We ran r2SCAN on a vanadium-on-cadmium substitution (site 4 of 4) in ordered Cd₀.₈Hg₀.₂Se₀.₂Te₀.₈ (space group Cm) (1 in 12) (remark: doubtful: the moment doesn't fit the electron count, so bands are partly filled on this k-mesh) and found that its net magnetic moment of the simulation cell (spin only) is 2.778 Bohr magnetons and its max. atomic spin moment ms is 2.564 Bohr magnetons.
We ran PBEsol on a neutral missing indium atom (VIn) (site 6 of 6) in In₃PAs₂ (space group P3m1) (48-atom cell) (remark: doubtful: the moment doesn't fit the electron count, so bands are partly filled on this k-mesh) and found that its net magnetic moment of the simulation cell (spin only) is 0.545 Bohr magnetons and its max. atomic spin moment ms is 0.074 Bohr magnetons.
When a neutral missing arsenic atom (VAs) (site 1 of 2) in B₄PAs₂Sb (space group R3m) (32-atom cell) is calculated with r2SCAN+D4, the net magnetic moment of the simulation cell (spin only) is 1 Bohr magnetons.
We ran r2SCAN on a neutral missing strontium atom (VSr) in Cs₂SrCdCl₆ (space group Fm3̄m) (40-atom cell) and found that its net magnetic moment of the simulation cell (spin only) is 2 Bohr magnetons and its max. atomic spin moment ms is 0.188 Bohr magnetons.